DFT results

Crystal  Symmetry  Functional  Result
HfPbS4Tl2  C2/c, No. 15  r2SCAN+rVV10  C44 35.0 GPa; C55 34.4 GPa; C66 21.8 GPa; C15 -8.0 GPa; C25 10.2 GPa; C35 -9.8 GPa
H6O6P3Yb  C2/m, No. 12  r2SCAN+rVV10  first-neighbor distance r(H–P) 1.40 Å; first-neighbor distance r(P–O) 1.51 Å; first-neighbor distance r(Yb–O) 2.19 Å